Computed values

SiO2(101) (α-cristobalite, 4.9 single silanols/nm²), band of the bend of OH bonded to Si (mixed with the rock of CH3 bonded to Si; Si-O stretch of OH bonded to Si; 2 modes per cell) at the reacting site after the step O-H* + SiMe3(NMe2) → O-SiMe3* + HNMe2, 1.6 nm² cell by r2SCAN+rVV10 (remark: the product may have lower forms) -> assigned motion's contribution to the vibrational band 43 %
hexagonal La2O3, F-Zr pair (F_{O}–Zr_{La}), charge -1, spin 1/2, on the O site with 6 La at a mean 2.73 Å, about C1 symmetry, nucleus: La with 7 O at 2.30 to 2.92 Å, 3.68 Å from the atom with the most spin by DD-PBE0 on HSE06 geometries (remark: the cell is far too small for this state) -> Voronoi spin population of the atom 0.089 electrons
bare (111)-oriented Ir, gain peak (mostly the antisymmetric C-H stretch of CH3 bonded to Si) in the infrared difference spectrum (after less before, reacting groups only, field normal to the surface, 20 cm-1 line width) of the step SiHMe3 → SiMe3* + H*, 1.0 nm² cell by r2SCAN+rVV10 (remark: such values missed their lab check in r2SCAN+rVV10; the product may have lower forms) -> harmonic vibrational wavenumber ν̃ 3062 1/cm
zinc-blende GaAs [No. 216], Zr-on-Ga substitution, net spin 0 μB at charge +1 and 1 μB at charge 0 by r2SCAN + one-dimensional multiphonon theory with HSE06 coupling (remark: from an extrapolated curve; other routes probably dominate; depends on where the coupling is taken; such values missed their lab check badly, and real capture can be far faster) -> electron capture cross-section σn at 300 K via direct multiphonon emission, defect charge q = +1 before capture 6.4e-21 cm²